Calculated properties

compound; space group; case; theory; remark; result; lab value
Ta3MoO6; R3; -; r2SCAN; doubtful: it includes the strain energy of another functional's geometry; E_f -2.2 eV per atom; -
HfSnO4; Cmmm; at 2.5 GPa; PBEsol; -; "a-axis length 6.741 Å; length of lattice vector b 6.794 Å; lattice constant c 3.187 Å; ρ 8.219 g/cm^3; average nearest-neighbour interatomic distance 2.064 Å; shortest Hf–neighbor distance in the first coordination shell 2.063 Å"; -
Sc2GaAlO6; R3; at 2.5 GPa; PBEsol; -; mean atomic volume 10 Å³ per atom; -
WMoO2S2; P-6m2; at 6 GPa; PBE; -; computed energy gap 0.0 eV; -
TaMoN2; P-3m1; -; r2SCAN; -; "density of states within about 0.2 eV of the Fermi energy 0.398 states/eV per atom; ⟨vF⟩ 6.171 10⁵ m/s"; -
Al3BAs4; P-43m; -; HSE06@PBE; -; computed energy gap 1.2 eV; -
ordered W0.75Mo0.25O3; P4; -; PBEsol; -; E_f -2.1 eV per atom; -
tin monocarbide (SnC); R3m; -1.5% (0001) biaxial strain; PBE; -; conduction-band effective mass 0.08 m0; -
cubic double perovskite MgSr2TeO6; Fm-3m; -; RPBE; -; conduction-band effective mass 0.39 m0; -
zinc silicon nitride (ZnSiN2); P-6m2; -; LDA (VWN); -; "density of states within about 0.2 eV of the Fermi energy 0.270 states/eV per atom; ⟨vF⟩ 5.080 10⁵ m/s"; -
InAlSe3; Cm; -; WC; -; computed Eg (direct) 0.935 eV; -
lutetium orthoniobate (LuNbO4); P21; -; SevenNet-l3i5 (machine-learned potential); -; mean atomic volume 12 Å³ per atom; -
In3Te2S; P-3m1; -; LAK; -; density of states within about 0.2 eV of the Fermi energy 0.419 states/eV per atom; -
cubic perovskite ScLaO3; Pm-3m; -; r2SCAN; -; "Poisson's ratio from the Hill-averaged bulk and shear moduli 0.262; longitudinal wave speed cL in a polycrystal 7.221 km s⁻¹; polycrystalline shear wave velocity 4.100 km s⁻¹; Debye temperature derived from elastic moduli 572.3 K"; -
PtNiGe2; P21/m; -; PET-OMat-S (machine-learned potential); -; mean atomic volume 15 Å³ per atom; -
rock salt scandium mononitride; -; under uniaxial strain of -1.6% in the [110] direction; r2SCAN; -; computed Eg (direct) 1.109 eV; unstrained ScN (rock-salt, Fm-3m): smallest direct gap 2.1 eV